Computed values

| compound | space group | system | functional | result |
|---|---|---|---|---|
| BaFe2As4O14 | C2/c | on the lattice of BaFe2P4O14 | HSE06 hybrid DFT | largest single-site spin moment (m_max) 4.196 μ_B |
| Nb3Ru5Ir4 | Pmmm | - | optB86b-vdW | theoretical E_gap 0.00 eV |